Simulation summary

Formula	Symmetry	System	Method	Remark	Result
(101)-oriented α-cristobalite SiO2 with a single-silanol surface concentration of 4.9 × 10¹⁴ cm⁻²	-	C atom (in C7H9O3Ru; bonded to 3 C and Ru) of the adsorbed product of the step O-Ru(EtCp)* + O3 → O-Ru(EtCpO3)* (earlier: Ru(EtCp)(dmpd) binds at O-H and loses dmpd as Hdmpd; dmpd = 2,4-dimethylpentadienyl), surface concentration Γ = 0.61 nm⁻²	HSE06 ΔSCF on r²SCAN+rVV10 geometries	not checked against measurements; the product may have lower forms	core-level C 1s binding-energy shift (relative to C bonded to 3 C and Ru in gaseous Ru(EtCp)(dmpd), 1.42, 1.43, 1.50 and 2.23 Å from its heavy neighbours) 0.10 eV
HfO2/SiO2/(001) Si heterostructure	-	Hf atom (bonded to 5 O at 1.91 to 2.17 Å; 2.5 Å from the defect's centre; at the SiO2/HfO2 interface nearest the channel's upper face) at an O vacancy (charge 0; 0.9 Å into the amorphous SiO2 from the SiO2/HfO2 interface nearest the channel's upper face) in a stack	HSE06 ΔSCF	atoms' shifts narrowly missed their lab check; one small model of the interface; includes a wider rearrangement of the stack; its carriers may lie in a trap of the stack's own; atoms move off their sites; a lower structure may be missing; without the defect, a final state kept from drawing electrons into an empty level; a final state kept from drawing electrons into an empty level; the frozen core made Hf's shifts 21% too large in test molecules	XPS binding-energy shift of Hf 4f from the same atom's defect-free value 0.19 eV
individual ruthenium adatom on a two-monolayer pseudomorphic cobalt film on Rh(111)	-	-	DFT-PBEsol	not checked against measurements; it's partly embedded in the top layer; functionals disagree on its spin; the added element's arrangement is assumed	energy barrier for the exchange mechanism with a surface atom 0.372 eV
thermal ALD, film: RhAl, starting surface: RhAl(110), mixed Al/Rh termination, pulse sequence: RhF6, Al(C2H5)3	-	doses: 10 Pa for 2 s then 100 Pa for 10 s, with 5 s purges	a mean-field microkinetic model on RPBE//rev-vdW-DF2 (worse than guessing on published processes)	this model missed its lab check; saturation is unsure, as dense layers rebuild the surface; no growth of RhAl, with solid AlF3 favoured; that may be false, as this functional puts deposition too far uphill	net Al deposition per ALD cycle at 100 °C 0.00 atoms/nm²; net Rh deposition per ALD cycle at 100 °C 0.00 atoms/nm²; net Al deposition per ALD cycle at 200 °C 0.00 atoms/nm²; net Rh deposition per ALD cycle at 200 °C 0.00 atoms/nm²
amorphous form of ZrF4	-	reaction Zr(py)* + 4 F* → Zr vacancy + ZrF4(py)(g) (py = pyridine) at a top Zr atom (originally bonded to 6 F), lateral cell area of 1.39 nm²	r²SCAN+rVV10	not checked against measurements; one site of one small amorphous model	energy change on desorption of the etch product 3.47 eV
HfZrO4 (hafnium zirconium oxide)	#7	complex of zirconium-site lanthanum and hafnium-site tantalum (La_Zr–Ta_Hf), polar orthorhombic phase, Hf and Zr in alternate (001) planes, charge -1, spin 1/2, about C1 symmetry, nucleus: O with 1 Ta at 2.05 Å, 1 Zr at 2.15 Å and 1 Hf at 2.17 Å, 2.05 Å from the atom with the most spin	hybrid DFT (HSE06)	-	¹⁷O hyperfine coupling (A_xx + A_yy + A_zz)/3 3.93 MHz; ¹⁷O anisotropic HFCC A_aniso (A∥ = A_iso + 2A_aniso) -3.72 MHz; eQV_zz/h at the ¹⁷O nucleus 2.62 MHz; asymmetry parameter of the electric-field-gradient (EFG) tensor 0.19; spin density integrated over the atom's Voronoi cell 0.040 electrons; integrated s spin density inside the atomic PAW sphere -0.001 electrons
amorphous indium gallium zinc oxide with an atomic ratio of In:Ga:Zn = 3:2:1	-	O atom (bonded to 2 In and 1 Ga; 3.50 Å from the defect) at an O vacancy (charge +2; the missing O was bonded to 1 In and 2 Ga; nearest metals In at 2.3 Å, Ga at 2.3 Å, Ga at 2.4 Å, In at 2.9 Å and In at 3.4 Å)	LAK on r²SCAN geometries	such values missed their lab check; a learned potential made the glass; includes a lasting rearrangement of the glass	electric quadrupole coupling constant C_Q of the O-17 nucleus 4.02 MHz
Si(SiH3)(OH)2-H + ClO⁻ reaction (aqueous Si-H oxidation, cluster model of Si)	-	microsolvated by 3 additional H2O, c(etchant) = 1 mol/L, oxidation in multiple steps	ωB97M-V/SMD//B3LYP-D4	this method missed its lab check	G_rel of the reactant complex (RC) at 25 °C, with the infinitely separated reactants set to zero 12.7 kJ mol⁻¹; ΔG‡(TS1) vs. separated reactants (Si–O formation, 25 °C) 30.0 kJ mol⁻¹; ΔG(INT) vs. separated reactants (adduct, 25 °C) 26.8 kJ mol⁻¹; relative Gibbs free energy of transition state 2 vs. separated reactants, H–O bond forming, Si–H and O–Cl bonds breaking, at 25 °C 67.0 kJ mol⁻¹; product-complex free energy at 25 °C, referenced to the free reactants -422.1 kJ mol⁻¹
clean β-Ga2O3(010) surface	-	surface Ga atom (bonded to 3 O, and to Cl of the adsorbate; 0.2 Å below the adsorbate-free surface's top heavy atom) beside reacted HCl (split into Cl (on Ga) and H (on O)), surface concentration Γ = 0.73 nm⁻²	HSE06 ΔSCF on r²SCAN+rVV10 geometries	its lab check passed, but had no case like this; the surface is metastable, as it has a lower form; its calibration, in a metal, may not carry over; other products may be lower	Ga 2p3/2 core ionization energy (relative to the vacuum level of the surface with no adsorbate, calibrated using one experimental peak) 1123.16 eV
reaction Al(CH3)* → Al* + CH3* on Al-terminated γ-TiAl(110) precovered with 11.0 C per nm²	-	simulation cell of 1.37 nm² in the surface plane	r²SCAN+rVV10//rev-vdW-DF2	the same calculation in rev-vdW-DF2 missed its lab check on clean surfaces' barriers; the surface itself rearranges; the layer rearranges into a lower form than its reference; the layer has a lower arrangement that the search missed; the saddle has no imaginary mode on a rigid slab; counts from the reactant's rearranged layer; may include a further rebuilding of the surface; the slab's lower magnetic state isn't used	barrier height from the adsorbed reactant to the transition state 1.22 eV
bare Pd(111) substrate	-	ordered monolayer of the phosphonic acid C18H39O3P (R-PO(OH)2 → RPO3H* + ½ H2, R = octadecyl), 1-molecule cell, 5.09 molecules/nm²	rev-vdW-DF2	not checked against measurements; r2SCAN+rVV10's magnetism here may be an artefact	grafting energy per molecule from the vapour onto the ungrafted surface (favourable when negative) -2.20 eV; monolayer formation energy per unit area from the uncoated surface and the gas (negative if favourable) -11.2 eV/nm²; work function of the bare surface 5.60 eV
monoclinic ZrO2	P21/c	N on O's site, on the O site with 3 Zr neighbours at a mean 2.09 Å, net spin 1 μB at charge +4 and 0 μB at charge +3, in a metastable form at charge +4	hybrid DFT (HSE06)	it has rearranged away from the named sites; one charge is never the lowest (negative U); the spin is unsure; the host also self-traps holes; such energies were too low in their lab check	vertical PL energy, valence band hole captured by the defect at q = +3 0.14 eV; vertical excitation energy from the VBM to the defect level, initial charge state +4 2.78 eV